DFT results

| formula | case | method | shortest distance from the molecule's C to an inhibitor's H [Å] | height of the precursor's Ru above the undisturbed layer's top heavy atom [Å] | net Bader charge of the adsorbed molecule [e] |
|---|---|---|---|---|---|
| bare TiN(100) surface | tricarbonyl(1,3-cyclohexadiene)ruthenium adsorbed on a full inhibitor layer of aniline (bound by aniline → C6H6N* + ½ H2; 4.5 per nm²), lateral cell area: 1.78 nm² | r²SCAN+rVV10 | 2.62 | 3.6 | -0.02 |